Calculated properties

## (101) Ho2O2Sb surface (space group No. 139), 3.6 Å film
PBEsol results
magnetic moment: 1.57 μB per atom

## CoAs2O6 (space group P-31m), (11-20) surface, 9.6 Å film
PBEsol results
remark: not the ground state
magnetic moment: 0.33 μB per atom

## (001) Pd3V2 surface (space group No. 63), 6.5 Å film
PBEsol results
remark: doubtful
magnetic moment: 0.20 μB per atom

## (11-20) KPrS2 surface (space group No. 166), 4.1 Å film
PBEsol results
magnetic moment: 0.50 μB per atom

## CoFe8 (space group No. 139)
PBEsol results
magnetic moment: 2.20 μB per atom

## AgCu5Pt4, slab cut parallel to the (101) plane, about 8 Å thick ({501} on the underlying tetragonal axes), with Ru for the outermost Cu
r2SCAN results
magnetic moment: 0.13 μB per atom

## (110) post-perovskite CaIrO3 surface, 9.0 Å film
GAM results
remark: doubtful
magnetic moment: 0.00 μB per atom

## corundum-type V2O3 (space group R-3c), (11-20) surface, 9.5 Å film
vdW-DF-cx results
magnetic moment: 0.63 μB per atom

## Fe3Al2Ge (space group P63/mmc), (10-10) surface, 8.4 Å film
HSE06 results
magnetic moment: 1.25 μB per atom

## Ir3Co (space group P-6m2), (11-20) surface, 6.7 Å film
PBEsol results
magnetic moment: 0.50 μB per atom

## (11-20) Co4NiPd surface (space group No. 156), 3.8 Å film
r2SCAN results
magnetic moment: 1.51 μB per atom

## (110) Co4Mn surface (space group No. 87), 7.7 Å film
HSE06 results
magnetic moment: 2.37 μB per atom

## (110) Ag2Cu3F8 surface (space group No. 12), 10.2 Å film
HSE06 results
magnetic moment: 0.23 μB per atom

## FePt5Zn4 (space group No. 123)
HSE06 results
magnetic moment: 0.40 μB per atom

## FeIr2Rh, slab cut parallel to the (100) plane, about 8 Å thick ({110} on the underlying tetragonal axes)
HSE06 results
magnetic moment: 1.17 μB per atom

## GdCrO4, (110) film, about 10 Å thick, with S for the outermost O
r2SCAN results
magnetic moment: 1.33 μB per atom